DFT results

MnFe3S4 (P-42m); AM05; magnetic moment per atom: 0.1 Bohr magnetons per atom
Mo2FeB2 (P4/mbm, tetragonal); WC; magnetic moment per atom: 0.4 Bohr magnetons per atom
BaCrV2O8 (P-3m1, trigonal), lattice fixed to that of BaMoV2O8; MS2; magnetic moment per atom: 0.2 Bohr magnetons per atom
Fe8Pd3Pt2Ni3 (Amm2); DFT-r2SCAN; magnetic moment per atom: 1.7 Bohr magnetons per atom
MnIrO4 (P2_1, monoclinic), lattice fixed to that of MnCoO4; vdW-DF-cx; magnetic moment per atom: 0.4 Bohr magnetons per atom
VSn3S3Se5 (Pm, monoclinic); DFT (LDA); magnetic moment per atom: 0.0 Bohr magnetons per atom
IrCo2Cu2Al (Imm2, orthorhombic), under 6 GPa; DFT-r2SCAN; magnetic moment per atom: 0.6 Bohr magnetons per atom
CdMoF6 (R-3, rhombohedral), -1.6% (0001) biaxial strain; DFT-HSE06 (remark: doubtful: it relaxed to a cell whose proportions differ from the given one's by over 8%); magnetic moment per atom: 0.2 Bohr magnetons per atom
Mg2GdCu (I4/mmm), on the lattice of Mg2GdAg; DFT-r2SCAN; magnetic moment per atom: 0.0 Bohr magnetons per atom
MnFe2Al (P4/mmm); HISS; magnetic moment per atom: 2.4 Bohr magnetons per atom; vs experiment: MnFe2Al (L21): saturation moment per atom 0.395 μB (spontaneous magnetisation at 4.2 or 5 K)
RbFeGaF6 (P312, trigonal), +2.4% shear, axes [0001] and [1-100]; DFT-PBEsol; magnetic moment per atom: 0.4 Bohr magnetons per atom
NaPuCO5 (P6_3/mmc, hexagonal), +1.2% (11-20) biaxial strain; DFT-r2SCAN; magnetic moment per atom: 0.4 Bohr magnetons per atom
FeTe5 (Cmmm, orthorhombic); rMS-RPBEl; magnetic moment per atom: 0.3 Bohr magnetons per atom
HfTaMo2O8 (C2/m); DFT-PBEsol; magnetic moment per atom: 0.4 Bohr magnetons per atom
TiFe2Al (P4/mmm, tetragonal); PBEsol+SOC; magnetic moment per atom: 0.2 Bohr magnetons per atom; vs experiment: TiFe2Al (phase not stated): saturation moment per atom 0.0275 μB (4.2 K)
Mn2AgSnTe4 (I-42m, tetragonal); DFT-r2SCAN (remark: doubtful); magnetic moment per atom: 0.0 Bohr magnetons per atom
Co2Pd2Si (Cmmm, orthorhombic); DFT-PBEsol; magnetic moment per atom: 0.5 Bohr magnetons per atom
WCo8 (I4/mmm, tetragonal); mTASK; magnetic moment per atom: 1.6 Bohr magnetons per atom
FeCo4Pd (P6/mmm, hexagonal); DFT (LDA); magnetic moment per atom: 1.6 Bohr magnetons per atom
NpSb2 (Cmce, orthorhombic); PBEsol+SOC; magnetic moment per atom: 1.1 Bohr magnetons per atom
CsCl-type MnRh, parallel spin alignment; DFT-HSE06; magnetic moment per atom: 2.3 Bohr magnetons per atom
MnGaAl3 (Imma, orthorhombic), ferromagnetic; DFT (LDA); magnetic moment per atom: 0.0 Bohr magnetons per atom
Li2MoF6 (P312); DFT-r2SCAN; magnetic moment per atom: 0.2 Bohr magnetons per atom
FePt3Ni4 (Immm, orthorhombic); PBEsol+SOC; magnetic moment per atom: 0.8 Bohr magnetons per atom
Fe4Co3PtB4 (Amm2, orthorhombic); vdW-DF-cx; magnetic moment per atom: 0.9 Bohr magnetons per atom
V5CrAs4 (P4/m, tetragonal); DFT-PBE; magnetic moment per atom: 0.3 Bohr magnetons per atom
KLiMnCl6 (P312, trigonal); PBEsol+SOC; magnetic moment per atom: 0.3 Bohr magnetons per atom
alpha-NiMoO4 (C2/m, monoclinic); DFT-HSE06; magnetic moment per atom: 0.3 Bohr magnetons per atom
Co2Ag3Ir3 (Amm2), on the lattice of Co2Ag3Cu3; SCAN+rVV10; magnetic moment per atom: 0.6 Bohr magnetons per atom
Zr3CrAl3Si2 (P-62m, hexagonal); PBEsol+SOC; magnetic moment per atom: 0.1 Bohr magnetons per atom
Ti2Co3Al (Cmmm); SOGGA; magnetic moment per atom: 0.3 Bohr magnetons per atom
Cu2NiSnO4 (P2/m, monoclinic), magnetic ordering: 90° spiral; DFT-PBEsol; magnetic moment per atom: 0.0 Bohr magnetons per atom